Within r2SCAN+rVV10, monoclinic Cs6H3IBr2 (space group C2/m, #12) is found to have an absolute value of the nuclear quadrupole coupling constant of bromine of 16.3 MHz and a highest nuclear quadrupole resonance frequency of bromine of 8.18 MHz. Within r2SCAN+rVV10, rhombohedral CsRbAuBr (space group R3m, #160) is found to have an absolute value of the nuclear quadrupole coupling constant of rubidium of 1.80 MHz, a highest nuclear quadrupole resonance frequency of rubidium of 0.901 MHz, a V_zz(Br) of 0.166 ×10²¹ V/m², a Br-site field-gradient asymmetry parameter of 0.00, an absolute value of the nuclear quadrupole coupling constant of bromine of 1.24 MHz and a highest nuclear quadrupole resonance frequency of bromine of 0.620 MHz. Within DFT (r2SCAN), K2S2O8 (space group P-1) is found to have an absolute value of the nuclear quadrupole coupling constant of sulfur of 12.8 MHz and a highest nuclear quadrupole resonance frequency of sulfur of 6.42 MHz. Within r2SCAN+rVV10, CsMo3Te3 (space group P63/m) is found to have an absolute value of the nuclear quadrupole coupling constant of molybdenum of 3.66 MHz, a highest nuclear quadrupole resonance frequency of molybdenum of 1.06 MHz, a V_zz(Te) of -18.1 ×10²¹ V/m² and a Te-site field-gradient asymmetry parameter of 0.74. cubic BaCu4F12 (space group Im-3m, #229) was studied in DFT (r2SCAN), where its absolute value of the nuclear quadrupole coupling constant of copper equals 75.4 MHz, its highest nuclear quadrupole resonance frequency of copper equals 37.7 MHz, its V_zz(F) equals 19.8 ×10²¹ V/m² and its F-site field-gradient asymmetry parameter equals 0.12. Within r2SCAN+rVV10, monoclinic Ba2Cu2S3 (space group C2/m, #12) is found to have an absolute value of the nuclear quadrupole coupling constant of copper of 57.1 MHz and a highest nuclear quadrupole resonance frequency of copper of 28.6 MHz. monoclinic LaNiGa (space group P21/c, #14) was studied in DFT (r2SCAN), where its absolute value of the nuclear quadrupole coupling constant of nickel equals 37.1 MHz, its highest nuclear quadrupole resonance frequency of nickel equals 18.6 MHz, its V_zz(Ga) equals -8.44 ×10²¹ V/m², its Ga-site field-gradient asymmetry parameter equals 0.67, its absolute value of the nuclear quadrupole coupling constant of gallium equals 34.9 MHz and its highest nuclear quadrupole resonance frequency of gallium equals 18.7 MHz. Within DFT (r2SCAN), orthorhombic SrPt5Sb2 (space group Immm, #71) is found to have an absolute value of the nuclear quadrupole coupling constant of antimony of 236 MHz and a highest nuclear quadrupole resonance frequency of antimony of 70.7 MHz.